Within r²SCAN, MoIr2Co in Ama2 is found to have a volume of 13.5 Å³ per atom. Within MS-B86bl, a neutral vacant Si site (VSi) (next to 3 C and 1 Ge) in ordered Ge2.5Si2.5C in P3m1 (supercell size: 36 atoms) (remark: doubtful: the moment doesn't fit the electron count, so bands are partly filled on this k-mesh) is found to have a net spin moment of the cell of 1.25 μB and a largest spin moment on one atom of 0.173 μB.